We ran DFT-r2SCAN on Ti2Ni2IrPtGa2 in Pm and found that its magnetisation is 0.011 T and its spin polarisation at Fermi level is -2 %.
We ran r2SCAN+rVV10 on PuNI in P4/nmm and found that its magnetisation is 0.66 T.
When KCu2S2O10H2 in C2/m is calculated with DFT-r2SCAN, the magnetisation is 0.060 T.
When RaFeAsO in P4/nmm is calculated with DFT-r2SCAN, the magnetisation is 0.036 T and the spin polarisation at Fermi level is -69 %.
When CuEuK2Cl6 in P-1 is calculated with r2SCAN+U+rVV10, the magnetisation is 0.27 T and the spin polarisation at Fermi level is 100 %.
When Cs2KU2S7 in Cmcm is calculated with r2SCAN+rVV10, the magnetisation is 0.032 T.
We ran DFT-r2SCAN on Eu2CsF7 in C2/m and found that its magnetisation is 0.75 T.